DFT results

Calculations on Sn substituting for Sb in K5CuSb2 (space group R-3m) (under +1.2% of biaxial strain in the (0001) plane (on the ordered crystal's own axes), 1 in 8) with PET-OMat-S (machine-learned potential) yield a ΔE<sub>sub</sub> of 1.33 eV.